Within DFT-HSE06, the (101̄0) surface plane of hexagonal Ca₂Pd₆As₃ [P6̄2m] (film 18.9 angstroms in thickness) is found to have an electron work function of 3.79 eV. The (100) surface plane of tetragonal AlB₂P₂As [I4̄m2] (film 8.6 angstroms in thickness) was studied in DFT-r2SCAN, where its electron work function equals 4.94 eV. The (100) surface of Ag2In3 [C2/m] (13.5 Å film) was studied in HISS, where its electron work function equals 4.11 eV. Within DFT-HSE06, the (100) surface plane of monoclinic Ca₃PdZn₈ [C2/m] (film 8.7 angstroms in thickness) is found to have an electron work function of 3.47 eV.